D024 TiPt3 (P63/mmc), -1% biaxial strain in the (0001) plane / r2SCAN / a: 5.500 Å / c-axis lattice parameter: 9.120 Å / ρ_calc: 17.60 g/cm3 / average nearest-neighbor distance ⟨dNN⟩: 2.749 Å / d_min(Pt–first shell): 2.746 Å / largest Pt–ligand distance in the first coordination shell: 2.780 Å [experiment: unstrained TiPt3 (D0_24, P63/mmc): a = 5.52, c = 9.019 Å]
AgSnTlS3 (Cmcm) / MS-B86bl / median ħω of optical transitions: 3.426 eV
CoPd3Pt3 (R3m) / PBEsol+DMFT / largest long-lived d-shell local moment in the paramagnetic state: 1.581 μB / instantaneous d-shell moment (maximum over sites): 1.940 μB / ratio of the quasiparticle effective mass to the band mass: 2.177
TaPt2Pd (Pmmn), -0.8% biaxial strain in the (001) plane / r2SCAN / largest Ta–ligand distance in the first coordination shell: 2.848 Å / strain along the (001) plane normal: 0.705 %
Sc2MnNi3 (Cmmm), +1.6% uniaxial strain along [001] / PBEsol / volume per atom: 14.0 A^3/atom
KInF3 (R3) / PET-MAD-S 1.6+D3(BJ) (machine-learned potential) / volume per atom: 18.8 A^3/atom
NbW2MoSe8 (P3m1) / MS0 / density of states within about 0.4 eV of the Fermi energy: 0.232 states/eV per atom
V2Sn2S7Se (P3m1), at 1 GPa / r2SCAN+rVV10 (remark: doubtful: the average over energy may be far from the value at the Fermi level itself, and can even change the other way) / density of states within about 0.4 eV of the Fermi energy: 0.384 states/eV per atom
Ti2Co3Ni2Al3 (P4mm), at 2 GPa / PBEsol+SOC / net spin moment: 0.01 μB/atom
C6BrCl2N3O6 (C2), at 1.5 GPa / PET-OMAD-S+D3(BJ) (machine-learned potential) / volume per atom: 14.6 A^3/atom
AuNiGa2 (P3m1) / PBEsol (remark: doubtful) / mean Fermi velocity ⟨vF⟩: 6.274 10⁵ m/s
InAl4P4Sb (R3m), +3% biaxial strain in the (0001) plane / PBEsol / CBM effective mass: 0.37 m₀
YFeGa (P4/nmm), -2% biaxial strain in the (110) plane / r2SCAN / volume per atom: 18.2 A^3/atom
AsNS2F6 (C2/m), at 8 GPa / LDA / calculated Eg^dir: 1.841 eV
Ge9Si (I-4) / PET-OMAD-S (machine-learned potential) / formation energy from the elements: 0.00 eV per atom
SnPo (F-43m) / PBEsol / volume per atom: 46.5 A^3/atom
Co2GaGe (Fm-3m) / PBEsol / orbital contribution to the magnetic moment of the most magnetic element: 0.026 μB
Ba2NbMoO6 (Fm-3m) / PBEsol (remark: not the ground state) / formation energy from the elements: -2.73 eV per atom
RbBaCl3 (R-3) / PBEsol / CBM effective mass: 0.46 m₀
Zr2Mo2CrC5 (R3m), -2% uniaxial strain along [0001] / r2SCAN (remark: doubtful: the average over energy may be far from the value at the Fermi level itself, and can even change the other way) / density of states within about 0.2 eV of the Fermi energy: 0.250 states/eV per atom
Y2HgAl (P4/mmm) / PET-OMat-S (machine-learned potential) (remark: without LO-TO splitting) / ω_max(Γ): 227 cm⁻¹
BaCaSb (P4/nmm) / PBEsol / lowest ω_opt(Γ) (< 0 if imaginary): 44.29 cm⁻¹
MnPt6In (P4/mmm) / PBEsol / density of states within about 0.2 eV of the Fermi energy: 0.769 states/eV per atom / spin polarization P close to the Fermi level: 15.00 % / largest local spin magnetic moment μ_spin: 3.624 μB / orbital contribution to the magnetic moment of the most magnetic element: 0.034 μB
Fe3CoNi8 (Cmmm), +1.5% biaxial strain in the (001) plane / PBEsol / net spin moment: 1.26 μB/atom
A15 V3Pt (Pm-3n), +2% biaxial strain in the (001) plane / r2SCAN / density of states within about 0.2 eV of the Fermi energy: 1.391 states/eV per atom / strain energy Es: 15.38 meV/atom / avg. in-plane stress (+ = tension): 8.928 GPa
LuNiPb (P63mc) / PBEsol / density of states within about 0.2 eV of the Fermi energy: 0.699 states/eV per atom
C6H3I3 (P2_12_12_1), at 6 GPa / rVV10 (remark: without LO-TO splitting) / ω_max(Γ): 3126 cm⁻¹
PtCd15 (P-6m2) / HSE06 / density of states within about 0.4 eV of the Fermi energy: 0.215 states/eV per atom
Mn6NiAs2 (P-62m) / SevenNet-l3i5 (machine-learned potential) (remark: without LO-TO splitting) / ω_max(Γ): 356 cm⁻¹
Ge3Sc2Se3Te3 (R3m) / r2SCAN+rVV10 / volume per atom: 26.4 A^3/atom
Pb3CdTe4 (R-3m) / r2SCAN+rVV10 / bulk modulus K: 48 GPa
Pt2CoPdNi4Si4 (Amm2), -0.5% biaxial strain in the (001) plane / SOGGA11 / calculated Eg: 0.00 eV